According to r²SCAN, hexagonal SnAl2CdO6 (P-6m2) has an electronic density of states near the Fermi level (within about 0.2 eV) of 0.101 states/eV per atom.

According to PET-OMat-S (machine-learned potential), tetragonal VTaS5 (I4mm) (under 1.5 GPa) has a V/N of 31.1 A^3/atom.